Computed values

- bare (100) facet of CoO, reaction CoCl2(CO)* + CO(g) → CoCl2(CO)2* at a top Co atom (originally bonded to 5 O), lateral cell area of 1.42 nm²: rev-vdW-DF2//r2SCAN+rVV10 (remark: not checked against measurements; a state is an ion pair, not a neutral adsorbed molecule; a state may be metastable; another spin state is close in energy; its electronic state is in doubt) reaction energy of the ligand's uptake -1.16 eV